- C₆H₂₀Br₂N₂O₂ (space group P1̄): r2SCAN+rVV10 shifted to the HSE06 gap refractive index at long wavelengths 1.64, electronic permittivity 2.70, refractive index at 589 nm 1.66, birefringence at long wavelengths 0.034, birefringence at 589 nm 0.036, Abbe number 49
- In₂S₂Se (space group P3̄m1): r2SCAN+rVV10 shifted to the HSE06 gap refractive index at long wavelengths 2.86, electronic permittivity 8.15, refractive index at 589 nm 3.00, birefringence at long wavelengths 0.088, birefringence at 589 nm 0.171, onset of direct absorption at 1 per μm 1.49 eV
- AuBr₂Cl₂Rb₂ (space group P1̄): r2SCAN+rVV10 shifted to the HSE06 gap refractive index at long wavelengths 1.97, electronic permittivity 3.88, refractive index at 589 nm 1.62, birefringence at long wavelengths 0.597, birefringence at 589 nm 0.383, onset of direct absorption at 1 per μm 1.60 eV
- C₁₆H₁₀BrFO (space group P1̄): r2SCAN+rVV10 shifted to the HSE06 gap refractive index at long wavelengths 1.94, electronic permittivity 3.75, refractive index at 589 nm 2.08, birefringence at long wavelengths 0.659, birefringence at 589 nm 0.892, onset of direct absorption at 1 per μm 3.03 eV
- K2S2O7 (space group C2/c): r2SCAN shifted to the HSE06 gap refractive index at long wavelengths 1.55, electronic permittivity 2.40, refractive index at 589 nm 1.56, birefringence at long wavelengths 0.005, birefringence at 589 nm 0.005, Abbe number 82
- TlLaI (space group P-3m1): r2SCAN+rVV10 shifted to the HSE06 gap refractive index at long wavelengths 3.51, electronic permittivity 12.3, refractive index at 589 nm 3.52, birefringence at long wavelengths 0.369, birefringence at 589 nm 0.061, onset of direct absorption at 1 per μm 1.28 eV
- LiO₄PrTi (space group P4/nmm): r2SCAN shifted to the HSE06 gap refractive index at long wavelengths 2.05, electronic permittivity 4.21, refractive index at 589 nm 2.10, birefringence at long wavelengths 0.030, birefringence at 589 nm 0.023, Abbe number 31
- Bi2InSe4Cl (space group C2/m): r2SCAN+rVV10 shifted to the HSE06 gap refractive index at long wavelengths 3.29, electronic permittivity 10.8, refractive index at 589 nm 3.99, birefringence at long wavelengths 0.219, birefringence at 589 nm 0.273, onset of direct absorption at 1 per μm 2.05 eV